Formula	Space group	Case	Functional	Remark	Result
orthorhombic In5Sc3	Cmmm	In-site Al (AlIn) (site 3 of 3), 1 in every 20 substituted	PBEsol	-	electronic density of states near the Fermi level (within about 0.4 eV) 0.629 states/eV per atom
tetragonal AlNb2Ta	P4/mmm	(110) surface, 4.8 Å slab	r2SCAN	-	electronic density of states near the Fermi level (within about 0.2 eV) 1.194 states/eV per atom
orthorhombic AuLaS2	Pbcm	neutral S self-interstitial (S_{i}), 32 atoms per supercell, pure elements as reference	HSE06	doubtful: it includes the strain energy of another functional's geometry	formation energy 1.3 eV
tetragonal AlAgCoTi	P4mm	(110) surface, 4.0 Å slab	SOGGA	doubtful	electronic density of states near the Fermi level (within about 0.2 eV) 0.905 states/eV per atom
mitrofanovite Pt3Te4	R-3m	-	HSE06	-	electronic density of states near the Fermi level (within about 0.4 eV) 0.264 states/eV per atom
orthorhombic Ga5Co2Ba	Immm	(010) surface, 13.7 Å slab	N12	-	electronic density of states near the Fermi level (within about 0.2 eV) 0.551 states/eV per atom
Sc3SiC	Pm-3m	Pb substituting for Si, 1 in 8	r2SCAN+rVV10	-	electronic density of states near the Fermi level (within about 0.4 eV) 0.412 states/eV per atom
tetragonal GaCu2BaS4	I-42m	(100) surface, 12.7 Å slab	r2SCAN+D3(BJ)-ATM+SOC	-	electron work function 5.3 eV
tetragonal Zn2RhTi3	P4mm	(110) surface, 4.4 Å slab	PBEsol	-	surface energy γ 1.9 J/m2
Al2SnWO8	Cm	neutral Al interstitial, 36-atom cell	EV93	-	total magnetization of the cell 1.001 Bohr magnetons; largest single-site spin moment (m_max) 0.426 Bohr magnetons
wolframite-type NbGaO4	-	Nb-site vanadium, 1 in every 8 substituted	r2SCAN+D3(BJ)	-	computed widest gap in the density of states around EF 2.768 eV; computed HOMO-LUMO energy gap ΔEHL 2.768 eV
orthorhombic Nb3CaO6	Immm	O-site Se (SeO) (site 3 of 3), 1 in every 24 substituted	r2SCAN	-	a-axis length 6.756 angstrom; b 7.154 angstrom; lattice constant c 10.40 angstrom; mean dopant-site bond length (CN = 3) 2.497 angstrom; relative change in mean atomic volume 3.317 %
tetragonal AlIr3V2	P4/mmm	-	SevenNet-0 (machine-learned potential)	-	lowest zone-center optical phonon frequency (negative if imaginary) 61.57 cm^-1
tetragonal BiAlPt2Zr2	I-42d	(110) surface, 11.2 Å slab	WC	doubtful: it includes the strain energy of another functional's geometry	surface energy γ 1.8 J/m2
hexagonal KRb2As	P63/mmc	neutral interstitial H atom (H_{i}), 32 atoms/cell	r2SCAN	-	maximum change in position of a host atom 0.275 angstrom
monoclinic BaCs2I4	C2/m	neutral Cs vacancy defect (VCs), 28 atoms per supercell, pure elements as reference	r2SCAN+D4	-	formation energy 4.6 eV
Fe2Pt9Au	P4/mmm	Al substituting for Pt (site 3 of 4), 1 in 36	PBEsol	-	substitution energy E_sub -1.9 eV
Ta3Nb4Mo	Im-3m	-	HSE06	-	ΔHf 0.0 eV atom⁻¹
hexagonal La2Cu2GeSn	P-6m2	(11-20) surface, 4.4 Å slab	r2SCAN	-	conduction band minimum below the vacuum level 3.4 eV
tetragonal ZnAu2Mg3	P4/mmm	Au-site Pt (PtAu), 1 in every 16 substituted	r2SCAN	-	a-axis length 3.302 angstrom; lattice constant c 9.543 angstrom; mean dopant-site bond length (CN = 14) 2.977 angstrom; relative change in mean atomic volume -0.584 %
monoclinic Al6Cu6Ti	C2/m	Al-site Pb (PbAl) (site 2 of 3), 1 in every 12 substituted	r2SCAN	-	substitution energy E_sub 2.0 eV
CsBiSTe	R3m	(11-20) surface, 6.5 Å film	PBEsol	-	ionisation energy 4.7 eV
tetragonal NbRbCsCl4Br2	I-4m2	-	r2SCAN	-	ΔHf -1.8 eV atom⁻¹
tetragonal In4ScN5	I4/m	(100) surface, 14.6 Å slab	SCAN+rVV10	-	conduction band minimum below the vacuum level 4.4 eV